First-principles data

tetragonal SrCo2PAs (100) [I4mm], 7.6 Å film by GGA-PBEsol -> mean distance to the nearest neighbour 2.355 Å, distance between the film's outermost nuclei 6.263 Å, shortest distance between two atoms 2.095 Å
tetragonal Mg3ZnSe4 [I-42m] by SCAN+rVV10 -> electron effective mass 0.19 electron masses
IrRhNi2Al4 [P4/mmm], (110) surface, 10.4 Å film by r²SCAN -> work function 4.87 eV
tetragonal RuCuAl4 (101) [P4/mmm], 6.7 Å film by DFT-LDA -> work function 4.50 eV
BaPt4Si4 [I4/m], (100) surface, 16.9 Å film by GGA-PBEsol -> surface energy 1.36 J/m²
tetragonal YFeB [P4/nmm] by HSE -> theoretical band gap 0.00 eV
tetragonal SrLaCo2O5 [P4/mmm] by SevenNet-l3i5 (machine-learned potential) -> volume 13.2 Å³ per atom
monoclinic RbKSe5 [Cm], neutral H at an interstitial site (H_i), 28-atom cell, from the pure elements by DFT-LDA (remark: doubtful: it includes the strain energy of another functional's geometry) -> formation energy 0.29 eV